Computed values

r2SCAN+rVV10 gives Co5Al6 (Immm, #71) (+0.8% strain applied along the [100] axis) a density of states within about 0.4 eV of the Fermi level of 0.397 states/eV per atom.
rev-vdW-DF2 predicts that Ba5Sr3Ca2Zn2 (Imm2, #44) has a density of states within about 0.4 eV of the Fermi level of 1.214 states/eV per atom.
DFT-r2SCAN predicts that SrMg2Ir4Si4 (I-42m, #121) (-3% strain applied along the [100] axis) has a density of states within about 0.4 eV of the Fermi level of 0.368 states/eV per atom, an energy relative to the unstrained cell of 9.525 meV/atom and a uniaxial stress, positive in tension of -5.723 GPa.
TM gives AgCd5 (I4/mcm, #140) a density of states within about 0.4 eV of the Fermi level of 0.305 states/eV per atom.
HISS gives LiCa5Cd5Sn (Imm2) a density of states within about 0.4 eV of the Fermi level of 0.415 states/eV per atom.
MS-B86bl predicts that Mg4HfZrFe2Rh8 (I4/mmm, #139) (remark: doubtful: the average over energy may be far from the value at the Fermi level itself, and can even change the other way) has a density of states within about 0.4 eV of the Fermi level of 0.308 states/eV per atom and a spin polarisation near the Fermi level of 6.18 %.
DFT-r2SCAN gives Sc2CrNi9 (P4/mmm, #123) (+1% strain applied along the [001] axis) a density of states within about 0.4 eV of the Fermi level of 0.821 states/eV per atom, a spin polarisation near the Fermi level of 49.76 % and a largest spin moment on one atom of 2.185 μB.
OFR2 predicts that Pb2VMo2Se10 (P-3m1) has a density of states within about 0.4 eV of the Fermi level of 0.755 states/eV per atom, a spin polarisation near the Fermi level of 18.09 % and a largest spin moment on one atom of 1.401 μB.
DFT-HSE06 predicts that SrAuIn (Pnma, #62) (+2.25% biaxial strain parallel to (001), zero out-of-plane strain) has a density of states within about 0.4 eV of the Fermi level of 0.410 states/eV per atom, an energy relative to the unstrained cell of 8.473 meV/atom and a mean in-plane stress, positive in tension of 2.165 GPa.
DFT-PBEsol gives GeSi12C (R3m, #160) (biaxial ε∥ = +0.5%, (0001) plane) a density of states within about 0.4 eV of the Fermi level of 0.072 states/eV per atom, an energy relative to the unstrained cell of 0.582 meV/atom and a mean in-plane stress, positive in tension of 1.026 GPa.
HSE06+D3(BJ) predicts that SbTeSe4 (C2) has a density of states within about 0.4 eV of the Fermi level of 0.305 states/eV per atom.
HISS+SOC predicts that Hf4CoGa (P4/mcc, #124) has a density of states within about 0.4 eV of the Fermi level of 0.816 states/eV per atom.
rSCAN predicts that VTi2Si3C6 (P3m1, #156) (under an applied pressure of 2 GPa) has a density of states within about 0.4 eV of the Fermi level of 0.276 states/eV per atom.
TM gives Co6HfZrTiSi6 (Fmm2, #42) a density of states within about 0.4 eV of the Fermi level of 0.548 states/eV per atom.
DFT-r2SCAN gives Y8C2BiPb3 (Amm2, #38) a density of states within about 0.4 eV of the Fermi level of 0.439 states/eV per atom.
DFT-PBEsol gives PdNi5Te6Se2 (R3m, #160) a density of states within about 0.4 eV of the Fermi level of 0.599 states/eV per atom.
DFT-PBEsol gives LaYScGaC (Pmmm, #47) (biaxial ε∥ = -1.6%, (001) plane) a density of states within about 0.4 eV of the Fermi level of 0.544 states/eV per atom, an energy relative to the unstrained cell of 6.057 meV/atom and a mean in-plane stress, positive in tension of -2.655 GPa.
SOGGA11 predicts that La2Co2PbGe3Si2 (Cm, #8) has a density of states within about 0.4 eV of the Fermi level of 0.395 states/eV per atom.
DFT-PBEsol predicts that Y3Cu3AlIn2 (Amm2, #38) (Amm2 configuration, 33% heteroatomic pairs) has a density of states within about 0.4 eV of the Fermi level of 0.532 states/eV per atom and an energy relative to the Amm2 order with 67% unlike pairs of 2.915 meV/atom.
DFT (LDA) gives Au15AgSn4 (P4/mmm, #123) a density of states within about 0.4 eV of the Fermi level of 0.340 states/eV per atom.
HISS gives Mg4NiRhPd2Sb4 (I222, #23) (cell parameters taken from Mg4NiRhCo2Sb4) a density of states within about 0.4 eV of the Fermi level of 0.334 states/eV per atom.
DFT-r2SCAN predicts that Pt3In7 (Im-3m, #229) (remark: doubtful) has a density of states within about 0.4 eV of the Fermi level of 0.271 states/eV per atom.
DFT-HSE06 predicts that PtIn2 (I4/mcm, #140) (cell parameters taken from RhIn2) has a density of states within about 0.4 eV of the Fermi level of 0.370 states/eV per atom.
r2SCAN-L predicts that WV2MoSe8 (Cm, #8) (biaxial ε∥ = -2.4%, (100) plane) has a density of states within about 0.4 eV of the Fermi level of 0.421 states/eV per atom.
N12 gives TaMo3Ru10Co2 (I4/mmm) a density of states within about 0.4 eV of the Fermi level of 1.023 states/eV per atom.
r2SCAN-L predicts that CrWB8 (Pmn21, #31) (under an applied pressure of 4 GPa) has a density of states within about 0.4 eV of the Fermi level of 0.122 states/eV per atom.
DFT-HSE06 gives FePtNi14 (Amm2, #38) (-2.25% biaxial strain parallel to (100), zero out-of-plane strain) a density of states within about 0.4 eV of the Fermi level of 0.269 states/eV per atom, a spin polarisation near the Fermi level of -20.50 % and a largest spin moment on one atom of 3.303 μB.
HISS gives Ni12AlP3 (P4/mmm) (-1.6% biaxial strain in the (100) plane) a density of states within about 0.4 eV of the Fermi level of 0.344 states/eV per atom, an energy relative to the unstrained cell of 5.856 meV/atom and a mean in-plane stress, positive in tension of -5.889 GPa.
DFT-HSE06 predicts that Ti3V3MoMn (R-3, #148) has a density of states within about 0.4 eV of the Fermi level of 0.682 states/eV per atom.
DFT-HSE06 gives V3Mo3Sn2 (R-3, #148) a density of states within about 0.4 eV of the Fermi level of 0.389 states/eV per atom.
rVV10 predicts that 1T-TaS2 has a density of states within about 0.4 eV of the Fermi level of 0.492 states/eV per atom and an energy relative to the Fmm2 structure of 7.31 meV/atom.
HSE06+D3(BJ) gives VSn2TaTe7Se (Pm, #6) (under an applied pressure of 2 GPa) a density of states within about 0.4 eV of the Fermi level of 0.295 states/eV per atom.